[r2SCAN] Fe2VSe4 in C2/m: B/G = 1.61, longitudinal wave speed cL = 3.20 km/s, transverse sound velocity = 1.86 km/s, vm = 2.07 km/s, TD = 225 K, amorphous limit of the lattice thermal conductivity = 0.51 W m-1 K-1
[r2SCAN] LaY3Ru in Cm: net magnetization = 0.0 μB/atom
[r2SCAN] Ba3Au8Zn3 in C2/m: average QTAIM charge of Ba = 1.35 e, average QTAIM charge of Au = -0.67 e, average QTAIM charge of Zn = 0.42 e
[HSE06] C3H5CdNO2S in P212121: calculated minimum direct band gap = 4.93 eV, calculated band gap with SOC = 4.52 eV
[r2SCAN+rVV10] MnTi5Te10 in P-1: slope of ln(magnetic moment) vs. ln(volume) = 2.01, bulk modulus of elasticity = 35.8 GPa
[r2SCAN+rVV10] La3NBr6 in Pbca: energy spacing of the two uppermost valence bands = 0.00 eV
[r2SCAN] Mg2Rh3Ge in P-3m1: Vzz at the Mg nucleus = 0.02 ×10²¹ V/m², Vzz at the Ge nucleus = -0.40 ×10²¹ V/m², η of the EFG at Ge = 0.00, magnitude of the Ge quadrupole coupling constant = 1.89 MHz, max. NQR freq. (Ge) = 0.315 MHz
[r2SCAN] Mg2C3 in C2/m: B/G = 1.70, longitudinal wave speed cL = 8.97 km/s, transverse sound velocity = 5.15 km/s, vm = 5.72 km/s, TD = 770 K, amorphous limit of the lattice thermal conductivity = 2.2 W m-1 K-1